DFT results

When Mn₂S₆Sn (C2/m) is calculated with r2SCAN+rVV10 shifted to the HSE06 gap, the refractive index at long wavelengths is 3.43, the electronic permittivity is 11.8, the refractive index at 589 nm is 4.19, the birefringence at long wavelengths is 0.606, the birefringence at 589 nm is 0.983 and the onset of direct absorption at 1 per μm is 1.40 eV. We ran r2SCAN shifted to the HSE06 gap on Gd₃Lu₅O₁₂ (P1) and found that its refractive index at long wavelengths is 1.94, its electronic permittivity is 3.77, its refractive index at 589 nm is 1.97, its birefringence at long wavelengths is 0.002, its birefringence at 589 nm is 0.002 and its Abbe number is 45. When Cs3PO3S (P21/m) is calculated with r2SCAN shifted to the HSE06 gap, the refractive index at long wavelengths is 1.75, the electronic permittivity is 3.07, the refractive index at 589 nm is 1.78, the birefringence at long wavelengths is 0.056, the birefringence at 589 nm is 0.062 and the Abbe number is 37. When K₂S₇Sb₄ (C2/c) is calculated with r2SCAN+rVV10 shifted to the HSE06 gap, the refractive index at long wavelengths is 2.65, the electronic permittivity is 7.03, the refractive index at 589 nm is 2.94, the birefringence at long wavelengths is 0.363, the birefringence at 589 nm is 0.497 and the onset of direct absorption at 1 per μm is 2.40 eV. We ran r2SCAN shifted to the HSE06 gap on CrPaO5 (C2) and found that its refractive index at long wavelengths is 2.61, its electronic permittivity is 6.82, its refractive index at 589 nm is 2.96, its birefringence at long wavelengths is 0.501, its birefringence at 589 nm is 0.762 and its onset of direct absorption at 1 per μm is 2.25 eV. When CrCsP₂S₄Se₃ (C2) is calculated with r2SCAN+rVV10 shifted to the HSE06 gap, the refractive index at long wavelengths is 2.35, the electronic permittivity is 5.53, the refractive index at 589 nm is 2.52, the birefringence at long wavelengths is 0.228, the birefringence at 589 nm is 0.318 and the Abbe number is 8.8. We ran r2SCAN+rVV10 shifted to the HSE06 gap on C₄H₁₆Cl₄CuN₂O₂ (C2/c) and found that its refractive index at long wavelengths is 1.64, its electronic permittivity is 2.68, its refractive index at 589 nm is 1.67, its birefringence at long wavelengths is 0.055, its birefringence at 589 nm is 0.071 and its Abbe number is 23. We ran r2SCAN shifted to the HSE06 gap on BaCd2Ti2O7 (Imm2) and found that its refractive index at long wavelengths is 2.07, its electronic permittivity is 4.29, its refractive index at 589 nm is 2.14, its birefringence at long wavelengths is 0.102, its birefringence at 589 nm is 0.138 and its Abbe number is 22.